non-crystalline InGaZnO$_{4}$ formed by cooling at 3 kelvin per picosecond, metal with a share of the trapped electrons at an O vacancy (charge 0)
functional: LAK on r2SCAN geometries
remark: such values missed their lab check; a learned potential made the glass; some sites may ionize in a larger cell; some sites include a lasting rearrangement of the glass
⁶⁷Zn nuclear quadrupole coupling constant C_Q (mean absolute value, 11 sites with Zn in that position): 16.6 MHz
11-site minimum of the magnitude of C_Q = eQV_zz/h for Zn-67 where the atom in question is Zn: 11.2 MHz
max abs(C_Q) of ⁶⁷Zn over 11 sites where the atom is Zn: 23.7 MHz
1σ variation over 11 Zn sites in the unsigned ⁶⁷Zn NMR quadrupolar coupling C_Q: 4.3 MHz

amorphous In-Zn oxide (In:Zn = 1:1), metal with a share of the trapped electrons at interstitial H (charge -1; with two electrons trapped on metals)
functional: LAK on r2SCAN geometries
remark: such values missed their lab check; a learned potential made the glass; some sites may ionize in a larger cell; most sites include a lasting rearrangement of the glass; most sites are probably less stable than at charge +1
⁶⁷Zn nuclear quadrupole coupling constant C_Q (mean absolute value, 6 sites with Zn in that position): 13.6 MHz
6-site minimum of the magnitude of C_Q = eQV_zz/h for Zn-67 where the atom in question is Zn: 9.6 MHz
max abs(C_Q) of ⁶⁷Zn over 6 sites where the atom is Zn: 19.4 MHz
1σ variation over 6 Zn sites in the unsigned ⁶⁷Zn NMR quadrupolar coupling C_Q: 3.8 MHz

amorphous In-Ga-Zn oxide (In:Ga:Zn = 2:1:2), metal atom (of those within 4 Å) whose 1s level changes most at an O vacancy (charge +2)
functional: HSE06 on r2SCAN geometries
remark: such values missed their lab check; a learned potential made the glass; some sites include a lasting rearrangement of the glass
⁶⁷Zn nuclear quadrupole coupling constant C_Q (mean absolute value, 5 sites with Zn in that position): 21.2 MHz
5-site minimum of the magnitude of C_Q = eQV_zz/h for Zn-67 where the atom in question is Zn: 18.4 MHz
max abs(C_Q) of ⁶⁷Zn over 5 sites where the atom is Zn: 26.3 MHz
1σ variation over 5 Zn sites in the unsigned ⁶⁷Zn NMR quadrupolar coupling C_Q: 3.1 MHz

amorphous Ga-Zn oxide (Ga:Zn = 1:5), nearest metal to an H on metal at interstitial H (charge -1)
functional: LAK on r2SCAN geometries
remark: such values missed their lab check; a learned potential made the glass; some sites include a lasting rearrangement of the glass; most sites probably have a lower form
⁶⁷Zn nuclear quadrupole coupling constant C_Q (mean absolute value, 7 sites with Zn in that position): 20.7 MHz
7-site minimum of the magnitude of C_Q = eQV_zz/h for Zn-67 where the atom in question is Zn: 10.1 MHz
max abs(C_Q) of ⁶⁷Zn over 7 sites where the atom is Zn: 34.2 MHz
1σ variation over 7 Zn sites in the unsigned ⁶⁷Zn NMR quadrupolar coupling C_Q: 7.5 MHz